Calculated properties

According to r2SCAN, orthorhombic BaMgRhIn3 (No. 51) has an electron occupation of the 5p subshell per barium atom of 5.9, a normalized first moment of the occupied Ba 5p projected density of states about E_F of -13.73 eV, an electron occupation of the 4d subshell per rhodium atom of 8.6, a normalized first moment of the occupied Rh 4d projected density of states about E_F of -2.08 eV, an electron occupation of the 5s subshell per indium atom of 1.3 and a normalized first moment of the occupied In 5s projected density of states about E_F of -5.31 eV.
According to r2SCAN, tetragonal BaAgAl6 (No. 123) has an electron occupation of the 5p subshell per barium atom of 5.9, a normalized first moment of the occupied Ba 5p projected density of states about E_F of -13.44 eV, an electron occupation of the 4d subshell per silver atom of 9.7, a normalized first moment of the occupied Ag 4d projected density of states about E_F of -6.26 eV, an electron occupation of the 3p subshell per aluminum atom of 2.3 and a normalized first moment of the occupied Al 3p projected density of states about E_F of -3.05 eV.
According to r2SCAN, monoclinic Ca5Pd4 (No. 12) has an electron occupation of the 4d subshell per palladium atom of 9.7 and a normalized first moment of the occupied Pd 4d projected density of states about E_F of -2.83 eV.
According to r2SCAN+rVV10, cubic Na6CdBr2Cl6 (No. 225) has an electron occupation of the 4d subshell per cadmium atom of 10, a mean energy of the filled cadmium 4d states measured from the valence band edge of -6.14 eV, an electron occupation of the 4p subshell per bromine atom of 5.7, a mean energy of the filled bromine 4p states measured from the valence band edge of -0.79 eV, an electron occupation of the 3p subshell per chlorine atom of 5.7 and a mean energy of the filled chlorine 3p states measured from the valence band edge of -1.04 eV.
According to r2SCAN, tetragonal Ca2Pt4ZnGe3 (No. 115) has an electron occupation of the 4p subshell per germanium atom of 3.2 and a normalized first moment of the occupied Ge 4p projected density of states about E_F of -3.91 eV.
According to r2SCAN+U, tetragonal Ba2FeO3F (No. 129) has an electron occupation of the 2p subshell per fluorine atom of 5.8 and a mean energy of the filled fluorine 2p states measured from the valence band edge of -4.03 eV.
According to r2SCAN, cubic Ra2YNbO6 (No. 225) has an electron occupation of the 4d subshell per yttrium atom of 1.3, a mean energy of the filled yttrium 4d states measured from the valence band edge of -2.28 eV, an electron occupation of the 4d subshell per niobium atom of 2.6, a mean energy of the filled niobium 4d states measured from the valence band edge of -3.06 eV, an electron occupation of the 2p subshell per oxygen atom of 5.1 and a mean energy of the filled oxygen 2p states measured from the valence band edge of -1.56 eV.
At the r2SCAN+rVV10 level, hexagonal CaNi (No. 194) shows an electron occupation of the 3d subshell per nickel atom of 9.0 and a normalized first moment of the occupied Ni 3d projected density of states about E_F of -1.90 eV.
According to r2SCAN, monoclinic Ta2IrPd6 (No. 12) has an electron occupation of the 5d subshell per tantalum atom of 3.7, a normalized first moment of the occupied Ta 5d projected density of states about E_F of -3.37 eV, an electron occupation of the 5d subshell per iridium atom of 8.0, a normalized first moment of the occupied Ir 5d projected density of states about E_F of -3.32 eV, an electron occupation of the 4d subshell per palladium atom of 9.2 and a normalized first moment of the occupied Pd 4d projected density of states about E_F of -3.35 eV.
At the r2SCAN+rVV10 level, Ge3As2Te6 (R-3m) shows an electron occupation of the 4p subshell per arsenic atom of 3.0, a mean energy of the filled arsenic 4p states measured from the valence band edge of -4.37 eV, an electron occupation of the 5s subshell per tellurium atom of 1.8, a mean energy of the filled tellurium 5s states measured from the valence band edge of -11.47 eV, an electron occupation of the 5p subshell per tellurium atom of 4.1 and a mean energy of the filled tellurium 5p states measured from the valence band edge of -3.10 eV.
According to r2SCAN, RhCu4Zn (C2/m) has an electron occupation of the 4d subshell per rhodium atom of 8.7, a normalized first moment of the occupied Rh 4d projected density of states about E_F of -2.30 eV, an electron occupation of the 3d subshell per copper atom of 9.8, a normalized first moment of the occupied Cu 3d projected density of states about E_F of -2.95 eV, an electron occupation of the 3d subshell per zinc atom of 10 and a normalized first moment of the occupied Zn 3d projected density of states about E_F of -7.49 eV.
According to r2SCAN, rhombohedral Y3Rh8Pt (No. 166) has an electron occupation of the 4d subshell per yttrium atom of 1.9, a normalized first moment of the occupied Y 4d projected density of states about E_F of -2.54 eV, an electron occupation of the 4d subshell per rhodium atom of 8.3, a normalized first moment of the occupied Rh 4d projected density of states about E_F of -2.59 eV, an electron occupation of the 5d subshell per platinum atom of 8.9 and a normalized first moment of the occupied Pt 5d projected density of states about E_F of -3.56 eV.
According to r2SCAN, orthorhombic La4Ni3Au (No. 25) has an electron occupation of the 5d subshell per lanthanum atom of 2.3, a normalized first moment of the occupied La 5d projected density of states about E_F of -1.93 eV, an electron occupation of the 4f subshell per lanthanum atom of 0.2, a normalized first moment of the occupied La 4f projected density of states about E_F of -1.57 eV, an electron occupation of the 3d subshell per nickel atom of 8.9 and a normalized first moment of the occupied Ni 3d projected density of states about E_F of -1.75 eV.
According to r2SCAN, hexagonal CrRhAs (No. 189) has an electron occupation of the 4p subshell per arsenic atom of 3.7 and a normalized first moment of the occupied As 4p projected density of states about E_F of -4.87 eV.
At the r2SCAN level, filled skutterudite LaFe4Sb12 shows an electron occupation of the 5s subshell per antimony atom of 1.7, a normalized first moment of the occupied Sb 5s projected density of states about E_F of -9.39 eV, an electron occupation of the 5p subshell per antimony atom of 3.3 and a normalized first moment of the occupied Sb 5p projected density of states about E_F of -3.19 eV.
According to r2SCAN+rVV10, C12H8O2N4 (C2/m) has an electron occupation of the 2p subshell per nitrogen atom of 3.2 and a mean energy of the filled nitrogen 2p states measured from the valence band edge of -4.70 eV.
According to r2SCAN+U, monoclinic Cs3Mn2O4 (No. 14) has an electron occupation of the 5p subshell per cesium atom of 5.9, a mean energy of the filled cesium 5p states measured from the valence band edge of -9.05 eV, an electron occupation of the 3d subshell per manganese atom of 5.1, a mean energy of the filled manganese 3d states measured from the valence band edge of -3.17 eV, an electron occupation of the 2p subshell per oxygen atom of 5.2 and a mean energy of the filled oxygen 2p states measured from the valence band edge of -2.89 eV.
According to r2SCAN+rVV10, orthorhombic Ca4AsNTe (No. 63) has an electron occupation of the 5s subshell per tellurium atom of 1.8, a mean energy of the filled tellurium 5s states measured from the valence band edge of -11.54 eV, an electron occupation of the 5p subshell per tellurium atom of 5.3 and a mean energy of the filled tellurium 5p states measured from the valence band edge of -3.23 eV.
According to r2SCAN+rVV10, C8H7BrO2 (P21) has an electron occupation of the 2p subshell per carbon atom of 2.7, a mean energy of the filled carbon 2p states measured from the valence band edge of -4.67 eV, an electron occupation of the 1s subshell per hydrogen atom of 0.6, a mean energy of the filled hydrogen 1s states measured from the valence band edge of -5.49 eV, an electron occupation of the 2p subshell per oxygen atom of 4.6 and a mean energy of the filled oxygen 2p states measured from the valence band edge of -3.45 eV.
According to r2SCAN, hexagonal ZrPdCuAl (No. 187) has an electron occupation of the 3p subshell per aluminum atom of 2.5 and a normalized first moment of the occupied Al 3p projected density of states about E_F of -2.85 eV.
According to r2SCAN, tetragonal CsNi(CN)2Cl (No. 139) has an electron occupation of the 5p subshell per cesium atom of 6.0, a mean energy of the filled cesium 5p states measured from the valence band edge of -7.53 eV, an electron occupation of the 3d subshell per nickel atom of 8.4, a mean energy of the filled nickel 3d states measured from the valence band edge of -2.05 eV, an electron occupation of the 2p subshell per carbon atom of 2.5 and a mean energy of the filled carbon 2p states measured from the valence band edge of -4.57 eV.
According to r2SCAN+rVV10, triclinic C15H18N2O4S (No. 2) has an electron occupation of the 2p subshell per nitrogen atom of 3.6, a mean energy of the filled nitrogen 2p states measured from the valence band edge of -4.85 eV, an electron occupation of the 3p subshell per sulfur atom of 1.4 and a mean energy of the filled sulfur 3p states measured from the valence band edge of -6.68 eV.
According to r2SCAN, rhombohedral LaMg2Au2Zn2 (No. 166) has an electron occupation of the 5d subshell per lanthanum atom of 2.5, a normalized first moment of the occupied La 5d projected density of states about E_F of -2.13 eV, an electron occupation of the 4f subshell per lanthanum atom of 0.2, a normalized first moment of the occupied La 4f projected density of states about E_F of -1.64 eV, an electron occupation of the 5d subshell per gold atom of 9.7 and a normalized first moment of the occupied Au 5d projected density of states about E_F of -5.11 eV.
At the r2SCAN+rVV10 level, triclinic C12H32Cl2MgN4O6 (No. 2) shows an electron occupation of the 2p subshell per oxygen atom of 4.9, a mean energy of the filled oxygen 2p states measured from the valence band edge of -3.57 eV, an electron occupation of the 3p subshell per chlorine atom of 5.7 and a mean energy of the filled chlorine 3p states measured from the valence band edge of -0.37 eV.
According to r2SCAN, TiMoSb4 (Cm) has an electron occupation of the 5p subshell per antimony atom of 3.3 and a normalized first moment of the occupied Sb 5p projected density of states about E_F of -3.39 eV.
At the r2SCAN+rVV10 level, monoclinic AgIn5Se8 (No. 5) shows an electron occupation of the 4d subshell per silver atom of 9.8, a mean energy of the filled silver 4d states measured from the valence band edge of -2.99 eV, an electron occupation of the 5s subshell per indium atom of 1.0, a mean energy of the filled indium 5s states measured from the valence band edge of -6.27 eV, an electron occupation of the 5p subshell per indium atom of 1.6 and an electron occupation of the 4p subshell per selenium atom of 4.5.
According to r2SCAN, orthorhombic Ba6Au3O (No. 36) has an electron occupation of the 5p subshell per barium atom of 5.9, a normalized first moment of the occupied Ba 5p projected density of states about E_F of -14.36 eV, an electron occupation of the 5d subshell per gold atom of 9.9, a normalized first moment of the occupied Au 5d projected density of states about E_F of -4.68 eV, an electron occupation of the 2p subshell per oxygen atom of 5.3 and a normalized first moment of the occupied O 2p projected density of states about E_F of -3.79 eV.
At the r2SCAN+rVV10 level, orthorhombic Na2AuSb (No. 63) shows an electron occupation of the 5d subshell per gold atom of 9.8, a mean energy of the filled gold 5d states measured from the valence band edge of -4.06 eV, an electron occupation of the 5s subshell per antimony atom of 1.7, a mean energy of the filled antimony 5s states measured from the valence band edge of -8.83 eV, an electron occupation of the 5p subshell per antimony atom of 4.3 and a mean energy of the filled antimony 5p states measured from the valence band edge of -1.85 eV.
According to r2SCAN, tetragonal Dy9Sb5O5 (No. 85) has an electron occupation of the 5d subshell per dysprosium atom of 1.8, a normalized first moment of the occupied Dy 5d projected density of states about E_F of -4.21 eV, an electron occupation of the 5s subshell per antimony atom of 1.5, a normalized first moment of the occupied Sb 5s projected density of states about E_F of -9.99 eV, an electron occupation of the 5p subshell per antimony atom of 3.9 and a normalized first moment of the occupied Sb 5p projected density of states about E_F of -3.01 eV.
According to r2SCAN+rVV10, Ag3PTe4 (Pmn21) has an electron occupation of the 4d subshell per silver atom of 9.9, a mean energy of the filled silver 4d states measured from the valence band edge of -4.30 eV, an electron occupation of the 3p subshell per phosphorus atom of 3.2, a mean energy of the filled phosphorus 3p states measured from the valence band edge of -5.80 eV, an electron occupation of the 5s subshell per tellurium atom of 1.8 and a mean energy of the filled tellurium 5s states measured from the valence band edge of -11.47 eV.
According to r2SCAN+rVV10, triclinic C30H44P2PtS2 (No. 2) has an electron occupation of the 5d subshell per platinum atom of 8.7, a mean energy of the filled platinum 5d states measured from the valence band edge of -2.81 eV, an electron occupation of the 2p subshell per carbon atom of 3.3, a mean energy of the filled carbon 2p states measured from the valence band edge of -5.58 eV, an electron occupation of the 3p subshell per phosphorus atom of 2.9 and an electron occupation of the 1s subshell per hydrogen atom of 0.7.
At the r2SCAN+U level, triclinic KSn2MoF8 (No. 2) shows an electron occupation of the 4d subshell per molybdenum atom of 3.8, a mean energy of the filled molybdenum 4d states measured from the valence band edge of -2.65 eV, an electron occupation of the 2p subshell per fluorine atom of 5.6 and a mean energy of the filled fluorine 2p states measured from the valence band edge of -4.49 eV.